Computed values

Within PBE, Al2 C2 Hf3 W1 [P3m1] is found to have a calculated bandgap energy of 0.00 eV.
rocksalt sodium hydride was studied in MS2, where its calculated bandgap energy equals 4.32 eV.